1. KTlAl2F8 in Cmmm, No. 65, -1% equibiaxial strain in (001): revPBE (remark: doubtful) m_h* (harmonic average over directions) 1.528 m_0
2. Pb2MgSe2Te in P-3m1: DFT-PBEsol m_h* (harmonic average over directions) 0.220 m_0
3. SnSi5C6 in P3m1, No. 156, -3.6% biaxial (10-10) strain at constant perpendicular cell length: GFN1-xTB (tight binding) m_h* (harmonic average over directions) 1.231 m_0, ΔE vs. the undeformed cell 50.23 meV atom⁻¹, avg. in-plane stress (+ = tension) -20.85 GPa
4. CsKMgSe2 in P-4m2, No. 115, using the CsKMgTe2 cell parameters: DFT-PBEsol (remark: doubtful) m_h* (harmonic average over directions) 1.870 m_0
5. Ruddlesden-Popper Sr2TiO4, at 8 gigapascals: WC m_h* (harmonic average over directions) 1.357 m_0
6. GeSi5C6 in Cm, No. 8, using the PbSi5C6 cell parameters: GFN1-xTB (tight binding) m_h* (harmonic average over directions) 0.692 m_0
7. CdZn5S5Se in P3m1, No. 156: DFT-PBE m_h* (harmonic average over directions) 0.418 m_0, Hill shear modulus 27.96 GPa, aggregate Young's modulus Y (VRH) 73.11 GPa, C11 101.8 GPa, C12 46.77 GPa
8. Ba2TiSnO6 in Pmm2, No. 25, +1% equibiaxial strain in (010): DFT-PBEsol (remark: doubtful) m_h* (harmonic average over directions) 1.083 m_0
9. NaI in Fm-3m, No. 225, ε_[111] = -3%, uniaxial: DFT (r2SCAN) m_h* (harmonic average over directions) 0.810 m_0, ΔE vs. the undeformed cell 2.130 meV atom⁻¹, longitudinal stress in uniaxial tension (+) or compression (−) -0.614 GPa
10. LiCrS2 in C2/m, No. 12: DFT-PBEsol m_h* (harmonic average over directions) 1.535 m_0, largest on-site spin moment 2.654 Bohr magnetons; vs measured: LiCrS2 (phase not stated): ordered moment = 2.26 μB (for Cr, 4.2 K)
11. ScGa2AlN4 in P-42m, No. 111: DFT-PBEsol m_h* (harmonic average over directions) 1.633 m_0
12. GaAl3O6 in R3, No. 146, +2.4% equibiaxial strain in (0001): PBE+D3 m_h* (harmonic average over directions) 1.006 m_0